{"formula": "TlO3Cl", "sg": "R3m", "case": "(11-20) surface, 11.9 Å film", "xc": "DFT (r2SCAN)", "γ_surf [J m⁻²]": 0.17}